| formula | symmetry | system | theory | remark | result |
|---|---|---|---|---|---|
| ZnTe | No. 216 | Ge_Te | r²SCAN+rVV10 with HSE06 band edges + a polaron self-interaction correction | spin-orbit coupling matters here, and is left out; may be too deep | transition level above valence band (-1/-2) 1.24 eV; transition level below conduction band (-1/-2) 1.08 eV |
| orthorhombic Ta3N5 | - | P_Ta, 8f site, 6-fold N coordination, ⟨d⟩ = 2.09 Å | DD-RSH-CAM | - | transition level above valence band (+4/+3) 1.03 eV; transition level below conduction band (+4/+3) 1.27 eV |
| Al7BN8 | Cm | Hf on Al's site, an ordered alloy, on the 4b site with 4 N neighbours at a mean 1.90 Å | DD-RSH-CAM | a lower state may be missing; spin-orbit coupling matters here, and is left out; less sure for a partly filled d or f shell; this method missed its lab check | transition level above valence band (+1/0) 4.32 eV; transition level below conduction band (+1/0) 1.60 eV; transition level above valence band (0/-1) 4.68 eV; transition level below conduction band (0/-1) 1.23 eV |
| hexagonal La2O3 | No. 164 | Bi_La | G0W0@r²SCAN + r²SCAN relaxation energies | spin-orbit coupling matters here, and is left out; r2SCAN misplaces the host's 4f levels; a charge may not be stable; the host's gap may be too narrow; not converged with the cell's size; not checked against measurements | transition level above valence band (-2/-3) 4.34 eV; transition level above valence band (-3/-4) 4.36 eV |
| HfZrO4 | No. 65 | Zn_i | HSE06 | a lower state may be missing; a less sure level; a charge may not be stable; the host's gap may be too narrow; this method missed its lab check | transition level above valence band (+2/+1) 5.09 eV; transition level below conduction band (+2/+1) 0.23 eV; transition level above valence band (+1/0) 5.13 eV; transition level below conduction band (+1/0) 0.19 eV |
| O2 on Se's site in free-standing monolayer 1T-HfSe2 | - | - | r²SCAN+rVV10 | a shallow level, mostly set by the cell's size; depends on the cell's size; one charge is never the lowest in HSE06 (negative U); such values missed their lab check | transition level above valence band (-1/-2) 0.48 eV; transition level below conduction band (-1/-2) 0.47 eV; transition level relative to the vacuum level (-1/-2) -5.41 eV |
| beta-Si3N4 | P63/m | B on Si's site next to O on N's site, in its lowest form at each charge | HSE06 | the pair may not be bound; its two charges lie on unlike sites or axes; not checked against measurements | transition level above valence band (0/-2) 5.07 eV; pressure coefficient of the transition level's height above the valence band (0/-2) -2 meV/GPa; pressure coefficient of the transition level's depth below the conduction band (0/-2) 16 meV/GPa |
| m-HfO2 | - | (v_O + v_O) complex, lowest-energy configuration for each charge state | DD-r²SCAN | its two charges lie on unlike sites or axes; not checked against measurements | transition level above valence band (+1/0) 4.69 eV; pressure coefficient of the transition level's height above the valence band (+1/0) 7 meV/GPa; pressure coefficient of the transition level's depth below the conduction band (+1/0) 1 meV/GPa |
| adatom of O on free-standing puckered monolayer GeSe | - | - | r²SCAN+rVV10 + SOC | the same atoms are lower as another defect; an unsure charge correction; such values missed their lab check | transition level above valence band (+2/0) -0.51 eV; transition level below conduction band (+2/0) 2.08 eV; transition level relative to the vacuum level (+2/0) -5.48 eV; transition level above valence band (0/-2) 1.13 eV; transition level below conduction band (0/-2) 0.43 eV; transition level relative to the vacuum level (0/-2) -3.83 eV |
| gold atom replacing tungsten in a free-standing 2H-WSe2 monolayer | - | - | rev-vdW-DF2 | such values missed their lab check | transition level above valence band (+1/0) 0.26 eV; transition level below conduction band (+1/0) 1.34 eV; transition level relative to the vacuum level (+1/0) -5.05 eV; transition level above valence band (0/-1) 1.00 eV; transition level below conduction band (0/-1) 0.60 eV; transition level relative to the vacuum level (0/-1) -4.31 eV |
| adatom of O on free-standing puckered monolayer SnSe | - | - | dielectric-dependent range-separated hybrid r²SCAN | the same atoms are lower as another defect; one charge is never the lowest in HSE06 (negative U); an unsure charge correction; such values missed their lab check | transition level above valence band (-1/-2) 0.94 eV; transition level below conduction band (-1/-2) 1.25 eV; transition level relative to the vacuum level (-1/-2) -4.14 eV |
| single In interstitial in H-free a-SiOC containing 9% C | - | lowest-energy site per supercell, averaged over supercells | PBEsol on r²SCAN geometries | not checked against measurements; the glass is a bond-switching model; charge or spin leaves the guest in some cells | transition level above valence band (+1/0) 3.65 eV |
| freestanding BiOCl monolayer with one O vacancy | - | - | HSE06 | one charge is never the lowest in HSE06 (negative U); such values missed their lab check | transition level above valence band (0/-1) 3.78 eV; transition level below conduction band (0/-1) -0.01 eV; transition level relative to the vacuum level (0/-1) -4.40 eV; transition level above valence band (-1/-2) 3.33 eV; transition level below conduction band (-1/-2) 0.44 eV; transition level relative to the vacuum level (-1/-2) -4.85 eV |
| ScAl7N8 | No. 8 | Sb_Sc, ordered alloy | DD-RSH-CAM | - | transition level above valence band (+2/0) 4.07 eV; transition level below conduction band (+2/0) 1.94 eV |
| diamond cubic Si | - | (Fe_i + H_i) complex, N↑ − N↓ equivalent to 2 μB at q = +1 and 3 μB at q = 0, higher-lying local minimum at q = +1 | DD-r²SCAN | - | transition level above valence band (+1/0) 0.20 eV; transition level below conduction band (+1/0) 0.95 eV |
| GeSi3 | No. 115 | Sb_Ge, ordered alloy | DD-RSH-CAM + a hydrogenic model with r²SCAN's band mass | this method missed its lab check | transition level above valence band (+1/0) 0.87 eV; transition level below conduction band (+1/0) 0.03 eV |
| rutile SnO2 | No. 136 | Cu_Sn, lowest-energy configuration for each charge state | DD-r²SCAN | the spin is unsure; not checked against measurements | transition level above valence band (+1/0) 1.01 eV; pressure coefficient of the transition level's height above the valence band (+1/0) -11 meV/GPa; pressure coefficient of the transition level's depth below the conduction band (+1/0) 65 meV/GPa |
| Si2ON2 | Cmc21 | In on Si's site | G0W0@r²SCAN + r²SCAN relaxation energies | an unsure finite-size correction; the host's gap may be too narrow; not converged with the cell's size; not checked against measurements | transition level above valence band (-1/-3) 6.44 eV |
| nickel atom replacing sulfur in a free-standing 2H-MoS2 monolayer | - | - | rev-vdW-DF2 | such values missed their lab check | transition level above valence band (+1/0) -0.26 eV; transition level below conduction band (+1/0) 1.99 eV; transition level relative to the vacuum level (+1/0) -6.42 eV; transition level above valence band (0/-1) 1.75 eV; transition level below conduction band (0/-1) -0.03 eV; transition level relative to the vacuum level (0/-1) -4.41 eV |
| InGaZnO4 | P2/m | vacancy of In next to a vacancy of O, with its cations ordered, on the In site with 6 O neighbours at a mean 2.19 Å and the O site with 3 In + 1 Zn neighbours at a mean 2.12 Å, net spin 1 μB at charge +2 and 2 μB at charge +1, in a metastable form at charge +1 | HISS | one charge is never the lowest (negative U); this method missed its lab check | transition level above valence band (+2/+1) 3.73 eV; transition level below conduction band (+2/+1) 0.31 eV |
| interstitial Se inside the layer in free-standing monolayer 1T-PtSe2 | - | - | r²SCAN+rVV10 + SOC | the same atoms are lower as another defect; such values missed their lab check | transition level above valence band (+2/+1) -0.80 eV; transition level below conduction band (+2/+1) 2.20 eV; transition level relative to the vacuum level (+2/+1) -6.56 eV; transition level above valence band (+1/0) 0.00 eV; transition level below conduction band (+1/0) 1.40 eV; transition level relative to the vacuum level (+1/0) -5.76 eV |
| Zn atom dissolved interstitially in amorphous LaAlO3 | - | lowest-energy site per supercell, averaged over supercells | HSE06 on r²SCAN geometries | not checked against measurements; a learned potential made the glass | transition level above valence band (+2/0) 3.75 eV |
| an adatom of Hf on free-standing monolayer InSe | - | - | r²SCAN+rVV10 + SOC | the same atoms are lower as another defect; such values missed their lab check | transition level above valence band (+1/0) 0.51 eV; transition level below conduction band (+1/0) 1.54 eV; transition level relative to the vacuum level (+1/0) -5.73 eV |
| cubic Y2O3 | - | Cu_Y, lowest-energy configuration for each charge state | r²SCAN | not checked against measurements | transition level above valence band (-1/-2) 2.69 eV; pressure coefficient of the transition level's height above the valence band (-1/-2) 49 meV/GPa; pressure coefficient of the transition level's depth below the conduction band (-1/-2) -22 meV/GPa |